DFT results

SnC7 in P-43m by MACE-MPA-0 (machine-learned potential) => volume 7.7 Å³ per atom